MnRu5Al6 (space group #71) by r²SCAN -> net magnetization 0.00 μB per atom
La5P4O (space group #79) by r2SCAN+rVV10 -> intensity reflection coefficient at 450 nm 28 %, intensity reflection coefficient at 550 nm 29 %, intensity reflection coefficient at 633 nm 31 %, intensity reflection coefficient at 650 nm 31 %